r2SCAN+rVV10 gives Rb2InTe2 (P21/c) a mean atomic volume of 43 A^3/atom.